{"formula": "α-cristobalite SiO2(101) with 4.9 single silanols per nm²", "case": "reaction O-Hf(OMe)3* → O-HfH(OMe)2* + H2C=O (β-hydride elimination; following O-H* + Hf(OMe)4 → O-Hf(OMe)3* + MeOH; the grafted Hf is bonded to one O and one OH of the surface), 1.63 nm² cell", "xc": "transition-state theory on rev-vdW-DF2//r²SCAN+rVV10", "remark": "not checked against measurements; the products lie above the transition state; the saddle may be that of another motion", "log10[k(100 °C)/s⁻¹]": -17.7, "log10[k(200 °C)/s⁻¹]": -11.3, "log10[k(300 °C)/s⁻¹]": -7.1, "log10[k(400 °C)/s⁻¹]": -4.1}
{"formula": "N adatom on a bare AlN(10-10) slab", "case": "surface coverage 1.08 /nm²", "xc": "r²SCAN+rVV10", "E_def,surf [eV]": 0.47, "interaction energy of adsorbate and substrate frozen in their adsorbed geometries [eV]": -3.02, "dispersion component of the adsorption energy from the nonlocal correlation functional [eV]": -0.08, "adsorption ΔZPE [eV]": 0.08, "highest harmonic vibrational frequency of the adsorbate [1/cm]": 914}
{"formula": "Ru substituting for one Rh atom 2.2 Å beneath the stepped Rh(211) surface", "xc": "r²SCAN+rVV10 on rescaled rev-vdW-DF2 geometries", "remark": "the same calculation in rev-vdW-DF2 missed its lab check on pure metals; the slab may have a lower magnetic state", "substitution energy of Ru for Rh relative to bulk Ru and bulk Rh [eV]": 0.01, "segregation energy E_seg with respect to the same type of site at a depth of 4.5 Å (negative if this site is favoured) [eV]": -0.05}
{"formula": "Cu(111) surface carrying 4.6 adsorbed iodine atoms per nm², with no termination before adsorption", "case": "removal of one surface atom as Cu(g), 0.66 nm^2 surface supercell", "xc": "RPBE//r²SCAN+rVV10", "remark": "not checked against measurements; an upper bound", "removal energy at the easiest site found, with any ligands taken from the surface [eV]": 3.40}
{"formula": "gaseous HfF(OH)2", "case": "name: fluorodihydroxohafnium", "xc": "binary-encounter-Bethe (BEB) theory on Hartree-Fock orbitals with an ωB97M-V threshold", "remark": "not checked against measurements; Hartree-Fock's electronic state may differ from DFT's", "k_ion (Maxwellian electrons, kBT = 2 eV) [m³/s]": 5.3e-16, "k_ion (Maxwellian electrons, kBT = 3 eV) [m³/s]": 2.6e-15, "k_ion (Maxwellian electrons, kBT = 5 eV) [m³/s]": 1.2e-14, "k_ion (Maxwellian electrons, kBT = 10 eV) [m³/s]": 5.6e-14}
{"formula": "amorphous Al2O3 with 7.2 F atoms/nm²", "case": "intact adsorbed aniline, at a coverage of 0.90/nm²", "xc": "r²SCAN on r²SCAN+rVV10 geometries", "remark": "one small patch, and a learned potential made the glass; the surface is metastable, as it has a lower form; a bond of the surface opens", "vacuum-level shift upon adsorption (vs. the adsorbate-free surface) [eV]": -0.76}
{"formula": "adsorbed I atom on Ti5Si3(0001) with mixed Si–Ti termination", "xc": "rev-vdW-DF2", "remark": "this method missed its lab check; the program warned about an electronic state", "chemisorption or physisorption energy (negative if bound) [eV]": -4.08, "ΔE_form (ref. HI(g) and H2(g)) [eV]": -2.96}
{"formula": "amorphous InGaZnO4 cooled from the melt at 3 K/ps", "case": "O atom (bonded to 2 Ga and 1 Zn at 1.86 to 2.00 Å), quenched, defect-free, sample ID 8", "xc": "LAK on r²SCAN geometries", "remark": "such values missed their lab check; a learned potential made the glass", "oxygen-17 quadrupolar coupling C_Q [MHz]": 4.93}
{"formula": "Hacac* on Mo(110)", "case": "Hacac: acetylacetone (enol)", "xc": "detailed balance with unit sticking on optB88-vdW//rev-vdW-DF2", "remark": "the same calculation in rev-vdW-DF2 missed its lab check on binding energies", "base-10 logarithm of the desorption rate constant in s⁻¹ at 200 °C": -6.5, "base-10 logarithm of the desorption rate constant in s⁻¹ at 300 °C": -1.9, "base-10 logarithm of the desorption rate constant in s⁻¹ at 400 °C": 1.3}
{"formula": "neutral hydrolysis of the Ta–N bond of TaO(OH)2-NHTaO(OH)2 (a model cluster for the oxidized tantalum nitride surface) in water", "case": "3 extra explicit H2O, pure water, hydrolysis reaction", "xc": "PBE0-D3(BJ)/SMD//B3LYP-D4", "remark": "this method missed its lab check; includes the metal's uptake of water; the metal may hold too few waters; forms with a further bridge, which can be much lower, were left out", "reactant-complex free energy at 25 °C, referenced to the free reactants [kJ/mol]": -93.0, "ΔG‡ (Ta–N cleavage, 25 °C, vs. separated reactants) [kJ/mol]": -52.1, "ΔGPC relative to isolated reactants (T = 25 °C) [kJ/mol]": -117.5}
{"formula": "4H-SiC (P63mc) with Bi on 2.08% of the Si sites (1.0×10²¹ cm⁻³)", "case": "periodic array of neutral dopants, site beside 4 C (quasi-cubic), at the undoped r2SCAN lattice, site symmetry 3m, no spin-orbit coupling", "xc": "LAK on r²SCAN geometries", "remark": "not checked against measurements; another form is close in energy, and other methods may prefer it", "shift of the lowest majority-spin component of the split CBM relative to the undoped CBM [eV]": -0.762, "spectral weight of the lowest sublevel of the split conduction band edge (majority spin) [%]": 10, "doping-induced shift of the second-lowest majority-spin CBM sublevel [eV]": -0.071, "spectral weight of the second-lowest level into which the conduction band edge splits (majority spin) [%]": 65, "shift on doping of the third-lowest level into which the conduction band edge splits (majority spin) [eV]": 0.052, "spectral weight of the third-lowest level into which the conduction band edge splits (majority spin) [%]": 18}
{"formula": "bare Ru(0001) as against amorphous SiO2 with 4.1 × 10¹⁴ OH/cm²", "case": "initial uptake of (2,4-dimethylpentadienyl)(ethylcyclopentadienyl)ruthenium with no inhibitor, gas-phase precursor at a pressure of 10 Pa", "xc": "transition-state theory on r²SCAN+rVV10 (no better than guessing on published processes)", "remark": "this method missed its lab check on sticking probabilities; first steps on ideal surfaces, not a film's selectivity; one patch of a glass that a learned potential made; the slab has a lower form; this approach missed its lab check on selectivity; uptake on Ru(0001) may be too high; uptake on SiO2 is rough", "log10 of the Ru(0001)/SiO2 uptake rate ratio at 250 °C": 7.1, "log10 of the Ru(0001)/SiO2 uptake rate ratio at 350 °C": 5.8}
{"formula": "a-In–Ga–Zn–O with cation ratio In:Ga:Zn = 1:3:2", "case": "O atom (neighbours Ga at 1.86 Å (which has 4 O), Zn at 1.94 Å (4 O), Zn at 1.94 Å (4 O), In at 2.40 Å (4 O); 3.03 Å from the defect) at an O vacancy (charge +1; the missing O was bonded to 2 In and 1 Ga; nearest metals In at 1.6 Å, In at 2.3 Å, Ga at 2.8 Å, Zn at 3.3 Å and Ga at 3.4 Å)", "xc": "LAK on r²SCAN geometries", "remark": "not checked against measurements; a learned potential made the glass; this form is never the stable one in HSE06", "contact hyperfine parameter for O-17 [MHz]": -48.8, "smallest-magnitude principal component of the oxygen-17 hyperfine interaction [MHz]": -39.3, "intermediate-magnitude ¹⁷O A-tensor principal component [MHz]": -39.4, "principal value of A(¹⁷O) with the largest magnitude [MHz]": -67.9}
{"formula": "substitutional Cl on the O site in amorphous In-Zn-O (In:Zn = 2:1)", "case": "mean over sites, Fermi level at the conduction band minimum, against ½Cl2 and ½O2", "xc": "HISS", "remark": "a learned potential made the glass; not checked against measurements; some sites trap no further electrons", "E_form, charge state +1 [eV]": 1.37}
{"formula": "the reaction SiBrI* → SiBr* + I* on Si-terminated C54-TiSi2(111)", "xc": "optB88-vdW//rev-vdW-DF2", "remark": "the same calculation in rev-vdW-DF2 missed its lab check; no saddle, as the path falls straight to the products", "Ea along the proposed path (from the adsorbed reactant) [eV]": 0.41}
{"formula": "interstitial H in amorphous In-Ga oxide (In:Ga = 1:1)", "case": "mean over sites", "xc": "r2SCAN meta-GGA", "remark": "a learned potential made the glass; probably too shallow; leaves out levels buried in the valence band, so may be too shallow", "Kohn-Sham eigenvalue of the occupied H state minus E_CBM (q = -1) [eV]": -1.30}
{"formula": "WCl2* → WCl* + Cl* on the Si-terminated tetragonal WSi2(112) surface", "xc": "optB88-vdW//rev-vdW-DF2", "remark": "this method puts whole depositions too far uphill", "surface reaction energy ΔE, each adsorbate in its own cell [eV]": -0.41}
{"formula": "gaseous RhF3", "xc": "PBE0-D3(BJ)", "shortest Rh-F distance, centre to ligand [Å]": 1.810, "longest Rh–F coordination distance at the Rh center [Å]": 1.845, "central Rh atomic charge from intrinsic atomic orbitals [e]": 1.44, "net atomic charge of the central rhodium atom by Bader partitioning [e]": 1.58}
{"formula": "RuAl(100) slab with one Sb atom substituted at the Ru site 1.3 Å below its Al-terminated surface", "xc": "r²SCAN+rVV10 on rescaled rev-vdW-DF2 geometries", "remark": "the same calculation in rev-vdW-DF2 missed its lab check on pure metals; metastable, as the impurity lies over 1 eV lower away from the site", "energy change on replacing one ruthenium atom with antimony drawn from gaseous SbH3 less 3/2 H2, the removed atom going to solid ruthenium [eV]": 1.59, "segregation energy E_seg with respect to the same type of site at a depth of 4.3 Å (negative if this site is favoured) [eV]": 1.44}
{"formula": "β-Si3N4 (0001) surface with NH2 and NH densities of 6.0 and 6.0 nm⁻², respectively", "case": "reaction N-H* + SiH2(NEt2)2 → N-SiH2(NEt2)* + HNEt2 (first ligand exchange), periodic surface cell, 1.50 nm²", "xc": "rev-vdW-DF2//r²SCAN+rVV10", "remark": "r2SCAN+rVV10 missed its lab check on barriers", "activation barrier from the adsorbed state [eV]": 1.15, "apparent activation energy (TS relative to the separated reactants) [eV]": 0.58, "reverse reaction barrier relative to the adsorbed product state [eV]": 1.28, "overall kinetic barrier for reaction and desorption (largest cumulative climb between any state and a later one) [eV]": 1.15}
{"formula": "clean Si-Co-Si trilayer-terminated CoSi2(111)", "case": "C atom (in C2H3O; bonded to 3 H and C) of reacted acetic acid (split into C2H3O (on Co and Si) and OH (on Si)), at a coverage of 0.91/nm²", "xc": "PBEsol ΔSCF on r²SCAN+rVV10 geometries", "remark": "not checked against measurements; other products may be lower", "ΔBE(C 1s) vs. C bonded to 3 H and C in AcOH(g) after adding Φ of the adsorbate-free surface [eV]": -1.96}
{"formula": "gaseous GeH3(iBu)", "case": "name: isobutylgermane", "xc": "binary-encounter-Bethe (BEB) theory on Hartree-Fock orbitals with an ωB97M-V threshold", "remark": "not checked against measurements", "electron-impact total ionization cross section (TICS) at 12 eV [Å²]": 0.234, "electron-impact total ionization cross section (TICS) at 15 eV [Å²]": 1.70, "electron-impact total ionization cross section (TICS) at 20 eV [Å²]": 5.19, "electron-impact total ionization cross section (TICS) at 30 eV [Å²]": 10.3, "electron-impact total ionization cross section (TICS) at 50 eV [Å²]": 14.4, "electron-impact total ionization cross section (TICS) at 70 eV [Å²]": 15.1}
{"formula": "a vacancy of S beside a vacancy of S across the layer in free-standing monolayer SnS (puckered)", "xc": "dielectric-dependent range-separated hybrid r²SCAN", "remark": "a further charge may be stable", "thermodynamically stable charge state with the Fermi level at mid-gap [e]": 0.00, "most positive thermodynamically stable charge [e]": 2, "lowest stable charge state [e]": -2}
{"formula": "Si dangling bond backed by two C and one N near the nitrided SiO2/4H-SiC(11-20) interface", "case": "0.6 Å into the 4H-SiC from interface 2, total charge 0, reaction: Si-H → bare Si + H on a nearby anion", "xc": "RPBE", "remark": "one path at one site in one model; the same calculation in HSE06 missed its lab check", "forward energy barrier [eV]": 3.05, "ETS − EFS [eV]": 1.40, "ΔE = E_final − E_initial [eV]": 1.65}